DFT results

formula; symmetry; system; method; remark; result
Sc2ZrAlC; P4/mmm; P replacing C, sublattice concentration 1/6; PBEsol; -; substitutional energy 0.33 eV
ordered Cd0.375Zn0.625S0.625Se0.375; Pm; Bi replacing Zn (site 3 of 5), sublattice concentration 1/10; r2SCAN; -; "cell spin magnetic moment 1 μB; maximum local spin moment 0.310 μB"
NiSe2O5 (nickel(II) diselenite); C2/c; neutral O monovacancy (site 1 of 3), pure-element reservoirs, 32-atom supercell; HSE06; -; energy of formation 1.69 eV
tetragonal zircon bismuth orthovanadate; -; Cd replacing Bi, sublattice concentration 1/6; AM05; doubtful: it includes the strain energy of another functional's geometry; substitutional energy 2.47 eV
(100) Nb2WSi2 surface; P4/mbm; t_film = 13.1 Å; HSE06; -; E_vac − E_F 4.49 eV
CaSn2S5; Pmmn; freestanding sheet, 2L; optB88-vdW; -; CBM effective mass 0.29 m0
YbRu2Ge2; I4/mmm; neutral Yb vacancy, 25-atom cell, from the pure elements; PET-OMat-S (machine-learned potential); -; energy of formation 3.96 eV
LiFeO3; P1; -; r2SCAN; not the ground state; "unit-cell parameter a 4.775 Å; lattice parameter b 4.788 Å; cell length c 5.095 Å"
La4Zn3Ga; R-3m; -; PBEsol; -; frequency of the lowest Γ-point optical mode (negative values denote imaginary frequencies) 61.82 1/cm
(010) In3AsS3 surface; Cm; t_film = 6.1 Å; r2SCAN+rVV10; -; computed band gap 1.30 eV
ZrPt6Ag; P4/mmm; Zn substituting for Pt (next to 4 Ag and 8 Pt), 4.17% Zn; WC; -; density of electronic states g(E) within roughly 0.4 eV on either side of the Fermi level 0.712 states/eV per atom
Mn3N2; R-3c; (0001) surface, 9.1 Å film; AM05; -; "density of electronic states g(E) within roughly 0.2 eV on either side of the Fermi level 0.719 states/eV per atom; spin polarization near E_F 3.31 %; maximum local spin moment 2.528 μB"
(11-20) NaHgF3 surface; R3c; t_film = 8.8 Å; HSE06; -; surface energy per unit area 0.27 J m-2
Ti2ZnAl3; -; (100) film, about 8 Å thick (on the ordered crystal's own axes), with In for the outermost Al; TM; -; density of electronic states g(E) within roughly 0.2 eV on either side of the Fermi level 0.646 states/eV per atom
W7Ag; Cmmm; (100) surface, 7.9 Å film; vdW-DF3-opt2; doubtful: it includes the strain energy of another functional's geometry; surface energy per unit area 3.57 J m-2
Zr4AlAs; P4/mcc; neutral N interstitial defect, pure-element reservoirs, 24-atom supercell; HSE06; doubtful: it includes the strain energy of another functional's geometry; energy of formation -1.70 eV
CoAsS; Pca21; (010) surface, 5.5 Å film; PBEsol+DMFT; -; "maximum long-time d-shell magnetic moment in the paramagnetic phase 0.084 μB; instantaneous d-shell moment (maximum over sites) 1.379 μB"
Sr2MgAu4Si3; P-4m2; Ge replacing Si (4-fold site), sublattice concentration 1/12; PBEsol; -; substitutional energy -0.13 eV
ordered Cd0.4Hg0.6S0.6Se0.4; Imm2; Sb replacing Se (site 2 of 2), sublattice concentration 1/6; PBEsol; doubtful; "cell spin magnetic moment 0.263 μB; maximum local spin moment 0.059 μB"
CsCl2; I4/mmm; neutral H interstitial defect, supercell of 30 atoms; LDA; -; cell spin magnetic moment 1 μB
TiSn3S2Se6; P3m1; Sc substituting for Ti, 1 in 4; LDA; doubtful; "cell spin magnetic moment 0.000 μB; maximum local spin moment 0.000 μB"
KNa2YBr6; R3; -; PBEsol; doubtful; CBM effective mass 3.47 m0
Nb2MoAl3N6; P3m1; neutral Al monovacancy (site 3 of 3), supercell of 48 atoms; optPBE-vdW; -; density of electronic states g(E) within roughly 0.4 eV on either side of the Fermi level 0.457 states/eV per atom
W2B (tungsten hemiboride); I4/mcm; neutral B monovacancy, W-rich environment, 24 atoms per supercell; PET-MAD-S 1.6 (machine-learned potential); -; energy of formation 1.02 eV
ordered Cd0.5Zn0.5Se0.75Te0.25; C2; As replacing Te, sublattice concentration 1/4; HSE06; -; "computed largest gap near E_F 1.541 eV; computed E_gap (HOMO-LUMO) 0.000 eV"
Mg2Ir5B2As; P4/mbm; neutral As antisite on the Mg site, pure-element reservoirs, 40-atom supercell; SevenNet-0 (machine-learned potential); -; energy of formation 2.37 eV
(101) CaLa2Pd2 surface; P4/mbm; t_film = 12.7 Å; WC; -; density of electronic states g(E) within roughly 0.2 eV on either side of the Fermi level 0.921 states/eV per atom
Co5NiAl6; Immm; -; v2-sregTM; -; "spin polarization near E_F 37.92 %; maximum local spin moment 0.455 μB"
antiferroelectric lead zirconium oxide; -; Ag replacing Pb (8-fold site), sublattice concentration 1/8; PBEsol; -; substitutional energy 3.18 eV
CsMnTe2; P-1; neutral Te monovacancy (8-fold site), supercell of 32 atoms; r2SCAN; doubtful: the moment doesn't fit the electron count, so bands are partly filled on this k-mesh; "cell spin magnetic moment 1.574 μB; maximum local spin moment 4.364 μB"
ScZrN2; P4/mmm; -; HSE06; doubtful; density of electronic states g(E) within roughly 0.4 eV on either side of the Fermi level 0.194 states/eV per atom
LiNi2IO6; R3; neutral Li monovacancy, supercell of 40 atoms; r2SCAN; -; "mean outward NN displacement Δr around the defect 0.076 Å; maximum change in position of a host atom 0.100 Å"